At the r2SCAN meta-GGA level, a near-interface V_As in a pseudomorphic In$_{0.5}$Ga$_{0.5}$P/GaAs(001) heterostructure (7.7 Å inside the GaAs layer from interface no. 1, 4-fold Ga coordination) (remark: one site in one model; shallow levels aren't counted; the defect moves or rebonds away from this site) shows a stable charge with the Fermi level at the VBM of GaAs of 1 e and a stable charge with the Fermi level at the CBM of GaAs of -3 e.
At the TASK level, interstitial hydrogen near the interface of a HfO$_{2}$ layer on Ga-terminated GaAs(001) (2.5 Å into the GaAs from interface 2, the lower cation-terminated (001) face of GaAs against HfO2, bonded to 1 As at charge +1, bonded to 1 Ga at charge -1) (remark: one site in one model; shallow levels aren't counted; its depth differs with its charge) shows a stable charge with the Fermi level at the VBM of GaAs of 1 e and a stable charge with the Fermi level at the CBM of GaAs of -1 e.
According to TASK, interstitial hydrogen near the interface of an Al$_{2}$O$_{3}$ layer on As-terminated GaAs(001) (7.3 Å into the GaAs from interface 2, the lower As-terminated (001) face of GaAs against Al2O3, bonded to 1 As + 1 Ga at charge +1, bonded to 1 Ga at charge -1) (remark: one site in one model; shallow levels aren't counted; its depth differs with its charge) has a stable charge with the Fermi level at the VBM of GaAs of 1 e and a stable charge with the Fermi level at the CBM of GaAs of -1 e.